{"formula": "Ga2CoMn", "sg": "P4/mmm", "xc": "r2SCAN meta-GGA", "electronic DOS at the Fermi energy [per eV per atom]": 0.29}
{"formula": "Cu3MnTi8", "sg": "P4/mmm", "xc": "r2SCAN meta-GGA", "electronic DOS at the Fermi energy [per eV per atom]": 0.61}